{"formula": "ordered Sc0.5Al0.5Fe2N", "sg": "P-6m2, #187", "case": "in the ScTi4AlN2 lattice", "xc": "DFT (PBEsol)", "avg. NN distance r_NN [Å]": 2.171, "mean Fe-site bond distance (CN = 3) [Å]": 1.979}
{"formula": "CaGdCuO4", "sg": "I4mm, #107", "case": "in the SrGdCuO4 lattice", "xc": "DFT (PBEsol)", "avg. NN distance r_NN [Å]": 2.058, "mean Ca-site bond distance (CN = 9) [Å]": 2.612}